{"formula": "YZrNi4Al2", "sg": "P-6m2, #187", "case": "in the ScZrNi4Al2 lattice", "xc": "DFT (r2SCAN)", "phonon-limited resistivity at 300 K [μΩ cm]": 23.0}
{"formula": "WZr2TiN4", "sg": "Pmm2, #25", "xc": "hybrid DFT (HSE06)", "theoretical band gap [eV]": 0.00}